Calculations on Cd6Te5Se [P31m, No. 157] with PBE+D3 yield an effective mass of electrons of 0.05 m_0.
With PBE+D3(BJ), we obtain for SnHfS4 [P-3m1, No. 164] (at 2 gigapascals) (remark: without LO-TO splitting) a highest-frequency Γ mode without LO–TO splitting of 364 cm^-1.
Calculations on VWHfC3 [P-3m1, No. 164] (at 15 gigapascals) with GGA-PBE yield a lowest zone-center optical phonon frequency (negative if imaginary) of 58.62 cm^-1.
With GGA-PBE, we obtain for In8As5Sb3 [Pmm2, No. 25] (Pmm2 chemical order, 38% hetero-pairs) a density ρ of 5.355 g/cm^3, an average nearest-neighbour interatomic distance of 2.729 Å, an a of 4.498 Å, a unit-cell parameter b of 9.012 Å and a lattice parameter c of 12.69 Å.
With PBE+D3, we obtain for GeSi2N4 [Pm, No. 6] a computed direct band gap of 3.933 eV.
With WC, we obtain for 1:2 ordered perovskite Nb2MgBa3O9 an effective mass of electrons of 0.72 m_0.
Calculations on a two-dimensional crystal of GaSe with GGA-PBEsol yield a valence band maximum below the vacuum level of 5.9 eV.
With LAK, we obtain for Sn3Si [P3m1, No. 156] (remark: doubtful) a D(E) averaged from about 0.2 eV below to about 0.2 eV above EF of 0.076 states/eV per atom.